First-principles data

Formula	Space group	Case	Functional	Remark	Result
palladium vacancy at the silicon-terminated (011) face of PdSi in the MnP structure	-	most stable termination, unreconstructed	r2SCAN meta-GGA	not checked against measurements; its lowest form is Si vacancy plus Si on Pd's site; a lower path may exist; this ideal face wouldn't be stable in equilibrium	harmonic TST attempt frequency for the [100] hop 110 THz; magnitude of the imaginary frequency at the saddle point, along [100] 1.9 THz
ferroelectric orthorhombic (Pca2_1) Hf<sub>0.5</sub>Zr<sub>0.5</sub>O<sub>2</sub>(001) sandwiched between short-circuited Si-terminated CoSi<sub>2</sub>(001) electrodes	-	8 cation planes thick, ordered alloy, fluorite-type CoSi2 strained to fit the film, abrupt single-domain model, polarization counted from cubic fluorite, with 1/2 O removed and 1/2 F added for each outermost cation at its top interface, polarized toward the top interface	PBEsol on r²SCAN+rVV10 geometries	not checked against measurements; the electrode is strained by up to 5.1%	out-of-plane electric field E<sub>z</sub> inside the film (negative if antiparallel to P) 1.3 MV/cm
polar o-phase (Pca21) ZrO<sub>2</sub> (001) film with 6 layers of metal ions and vacuum on both sides	-	1×2 slab, polar direction c, coverage of 2 OH⁻ (positive face) and 2 H⁺ (negative face) per 53 Å² cell, 1 substitutional Sn per cell on the Zr sublattice in the positive face's first cation plane	PBEsol on r²SCAN+rVV10 geometries	the same calculation in r2SCAN+rVV10 missed its lab check	segregation energy from the film's middle (negative if favorable) -0.465 eV per Sn
hydrogenated amorphous silicon carbide (SiC:H) with 42% H (modelled as Si40C44H60)	-	reaction Si-C + HBr → Si-Br + H-C of one molecule with one Si-C bond, at one 1.92 Å bond picked as typical, with the attacked Si bonded to 4 C, and the leaving C to 2 H and 2 Si at angles of 103°, 109° and 120° to the bond	PBE0-D3(BJ) on r²SCAN+rVV10 geometries	the glass is a bond-switching model; the highest of 2 saddles; a higher saddle may lie on the way	calculated Γ-point band gap of the cell at the transition state 4.40 eV
monoclinic ZrO2	P21/c	Al on Zr's site next to Ta on Zr's site, charge +1, spin 1/2, about C1 symmetry, nucleus: O with 3 Zr at 2.04 to 2.19 Å, 2.78 Å from the atom with the most spin	HSE06 hybrid DFT	a lower, rearranged state exists	¹⁷O Fermi contact term -8.05 MHz; uniaxial hyperfine constant b of the oxygen-17 nucleus (A∥ = a + 2b) -6.77 MHz; ¹⁷O C<sub>Q</sub> 1.16 MHz; EFG asymmetry (V<sub>xx</sub> − V<sub>yy</sub>)/V<sub>zz</sub> 0.82; local spin population from Voronoi analysis 0.037 electrons; l = 0 projected spin population in the atom's PAW sphere 0.001 electrons
a-In<sub>2</sub>O<sub>3</sub>	-	O atom (bonded to 4 In; 3.83 Å from the defect) at interstitial H (charge +1; as a hydroxyl; nearest metals In at 2.5 Å, In at 2.6 Å, In at 2.6 Å, In at 3.0 Å and In at 3.4 Å)	r2SCAN meta-GGA	not checked against measurements; a learned potential made the glass; without the cell's charged background, about 0.2 eV higher per unit of positive charge; with the core hole its sign may differ	initial-state O 1s core-level shift (CLS) from the mean O binding energy in the defect-free film 0.50 eV; initial-state oxygen 1s core-electron binding energy minus that of the same atom without the defect 0.06 eV
wurtzite GaN	P6<sub>3</sub>mc, hexagonal	Mg<sub>Ga</sub>–V<sub>Ga</sub> center, net magnetization 0 μB (q = 0), 1 μB (q = -1), metastable geometry for q = -1	DD-r²SCAN	a lower electronic state was found; such values missed their lab check	emission linewidth at 0 K for hole capture by the -1 charge state 0.49 eV
Rh(CH<sub>3</sub>)(PF<sub>3</sub>)<sub>2</sub>* on Rh(100)	-	-	rev-vdW-DF2	a bond is so stretched that an adsorbate may be little more than its pieces	length of the longest F-P bond within the adsorbed species 1.60 Å; adsorbate Rh–P bond length 2.16 Å
the reaction NH3* + O* → NH2* + OH* on Ir(111) precovered with 6.8 CN per nm²	-	1.03 nm² cell	RPBE//rev-vdW-DF2	not checked against measurements; the layer rearranges into a higher form than its reference, and a lower one may exist; the search may have missed a lower arrangement of the layer	energy of reaction with all species adsorbed separately 1.13 eV
diamond-cubic Ge	Fd-3m, cubic	N<sub>Ge</sub>–Si<sub>Ge</sub> center, at the measured lattice, charge -1, Cs symmetry, local vibrational mode: the 4th highest of 5	r2SCAN meta-GGA	-	fraction of the mode's kinetic energy localized on the defect's Si atom 0.54; fraction of the mode's kinetic energy localized on the defect's N atom 0.15; fraction of the mode's kinetic energy on a Ge atom 1.98 Å from the defect's N atom (larger fraction of 2 such atoms) 0.10; lesser of the fractional contributions to the mode kinetic energy from the 2 Ge neighbours 1.98 Å away from the N of the defect 0.09; fraction of the mode's kinetic energy on a Ge atom 2.51 Å from the defect's Si atom (larger fraction of 2 such atoms) 0.04; lesser of the fractional contributions to the mode kinetic energy from the 2 Ge neighbours 2.51 Å away from the Si of the defect 0.03
Fe_5 cluster on monolayer MoSe<sub>2</sub>	-	lowest total energy among the structures sampled, no cluster-surface reaction	rev-vdW-DF2	the same calculation in r2SCAN+rVV10 missed its lab check; a cluster changed between flat and heaped in this method; the flat form isn't level	energy gain per atom on clustering of isolated adatoms (positive if clustering is favorable) 1.03 eV; energy per metal atom referenced to the bulk phase of the metal 2.15 eV; E<sub>b</sub>/n relative to isolated gas-phase atoms (positive = bound) 2.88 eV
reaction CH<sub>3</sub>CH<sub>2</sub>I* → C<sub>2</sub>H<sub>5</sub>* + I* on Ru(0001) precovered with 1.3 DMBD per nm²	-	1.59 nm² cell, dmbd: 2,3-dimethylbutadiene	r²SCAN+rVV10//rev-vdW-DF2	the same calculation in rev-vdW-DF2 missed its lab check on clean surfaces' barriers; the clean surface's cell may differ in width; further bonds break past the saddle	transition-state destabilisation relative to the clean surface, both energies referenced to the gas (positive = less stable) 0.24 eV